[PET-OMAD-S (machine-learned potential)] Al₄NbRu₅ (P4/mmm, tetragonal): formation energy per atom = -0.61 eV/atom
[GGA-PBEsol] Al₅Co₆Ta (Cmmm, orthorhombic), (010)-oriented surface, slab thickness = 12.2 Å: DOS within ~0.2 eV of E_F = 0.600 states/eV per atom, largest single-site spin moment (m_max) = 0.000 Bohr magnetons
[DFT-LDA] ZrTiCoPd (P4mm), (110) surface, 8.3 Å film (remark: doubtful: it includes the strain energy of another functional's geometry): surface formation energy = 2.11 J/m^2
[optPBE-vdW] Ge₂S₃Sb₄Te₅ (Cm, monoclinic), Se-for-S substitution (Se_S) (site 1 of 3), substituted fraction x = 1/9 (remark: doubtful: it includes the strain energy of another functional's geometry): substitution energy E_sub = 0.19 eV
[r2SCAN+rVV10] tetradymite-type Sb2SeTe2 (R-3m): calculated energy gap between occupied and unoccupied states = 0.194 eV
[MACE-MPA-0 (machine-learned potential)] MnN₃SrZr (P2₁/m, monoclinic) (remark: without LO-TO splitting): top zone-centre optical mode = 626 cm^-1
[r2SCAN+D3(BJ)] C₆FeN₆Sn₂ (P3̄, trigonal), atomically thin sheet, layer count 1 (remark: doubtful): directional harmonic mean hole mass ⟨1/m_h*⟩⁻¹ = 2.848 m_e
[r2SCAN+D3(BJ)] SnGeSe4 (P2/m), sheet, 1 layer: valence band maximum below the vacuum level = 6.08 eV
[WC] AlFe₃Ga (R3̄m, rhombohedral): DOS within ~0.4 eV of E_F = 0.686 states/eV per atom, spin polarization ratio near the Fermi energy = -32.70 %, largest single-site spin moment (m_max) = 1.876 Bohr magnetons
[mBEEF] Mo₃Se₇TeV (P3m1, trigonal) (remark: doubtful: it includes the strain energy of another functional's geometry): formation energy per atom = -0.55 eV/atom
[HSE] Al₇N₄P₃ (Cm, monoclinic), Se-for-P substitution (Se_P) (site 3 of 3), substituted fraction x = 1/6: calculated max. energy gap near E_F = 0.798 eV, calculated energy gap between occupied and unoccupied states = 0.000 eV
[rVV10] Hf₂Se₅SnTe (Cm, monoclinic), atomically thin sheet, 2 layers thick: DOS within ~0.2 eV of E_F = 0.272 states/eV per atom